DFT results

Compound; Case; Theory; Remark; Result
missing O atom with 2 H atoms added, near the boundary of amorphous HfO2 on amorphous InGa3Zn2O8; 0.7 Å into the amorphous InGa3Zn2O8 from interface 1; DFT-r2SCAN; "one site in one model; one charge is only metastable; the glass itself may hold the carrier; the passivant doesn't stay bonded at the defect; includes a wider rearrangement of the stack; the same calculation in HSE06 missed its lab check"; trap energy E_T − E_V for the +4/+2 transition, with respect to the a-InGa3Zn2O8 valence band 1.75 eV
interstitial In near the interface of amorphous Al2O3 on amorphous InGa3Zn2O8; 4.9 Å into the amorphous Al2O3 from interface 2, bonded to 5 O at charge +3, bonded to 2 O at charge +1; TASK; "one site in one model; includes a wider rearrangement of the stack; the defect moves or rebonds away from this site; the same calculation in HSE06 missed its lab check"; trap energy E_T − E_V for the +3/+1 transition, with respect to the a-InGa3Zn2O8 valence band 2.27 eV